## surface reaction Sc(CH$_{3}$)I$_{2}$_ads → ScI$_{2}$_ads + CH$_{3}$_ads at the Al/Sc-terminated (111) surface of Al$_{3}$Sc
rev-vdW-DF2 results
breaking Sc-C bond distance at the TS: 2.71 Å
imaginary frequency of the transition state (magnitude, rigid slab): 145 cm⁻¹
q$_{ads}$(TS), net Bader charge: -0.53 e
ZPE correction to the forward barrier: -0.02 eV